orthorhombic SrCaZnBi2 (Cmc21) was studied in r2SCAN+rVV10 and r2SCAN, where its largest shear thickness coupling k2 equals 6.6 %, its largest clamped film e31f equals 0.77 C/m² and its largest harvesting figure equals 2.6 GPa. Within DFT (r2SCAN), MgZnS2 (Pmn21) is found to have a largest shear thickness coupling k2 of 3.7 %, a largest clamped film e31f of 0.40 C/m² and a largest harvesting figure of 2.3 GPa.